SnSi₅ (No. 156)
functional: PW91
calculated gap between filled and empty levels: 0.180 eV

Ga₃AlSb₂As₂ (No. 25), germanium-for-arsenic substitution (next to 1 Al and 3 Ga), dopant: Ge, 25%
functional: DFT (LDA)
calculated gap between filled and empty levels: 0.000 eV

ZrWN₂ (No. 143), neutral tungsten vacancy (site 3 of 3), 36-atom supercell
functional: DFT-PBEsol
calculated gap between filled and empty levels: 0.000 eV

Ga6AlAs6Sb (P1), neutral Sb-on-Ga antisite (site 3 of 6), 28-atom cell
functional: RPBE
calculated gap between filled and empty levels: 0.000 eV

In₂Al₂N₃P (No. 8), neutral aluminum-on-phosphorus antisite, 32-atom supercell
functional: DFT-PBEsol
calculated gap between filled and empty levels: 0.000 eV

Ga₃Al₉O₁₆N₂ (No. 1), distant pair
functional: r2SCANh+D4
calculated gap between filled and empty levels: 3.036 eV
net spin moment of the cell: 2 μB
largest spin moment on one atom: 0.621 μB

GeSi₅N₈ (No. 6), neutral nitrogen vacancy (site 1 of 8), 28-atom supercell
functional: DFT-PBEsol
calculated gap between filled and empty levels: 0.000 eV

Hg₂ZnSeTe₂ (No. 119), phosphorus-for-tellurium substitution, dopant: P, 25%
functional: DFT-PBE
calculated gap between filled and empty levels: 0.000 eV